DFT results

According to HSE06+TS (on r²SCAN+rVV10's structures), Zr2P4O11F6 (space group P21/m) (scheme: MBD-FI, parts: chains) has a binding energy of chains in HSE06+TS of 376 meV/Å.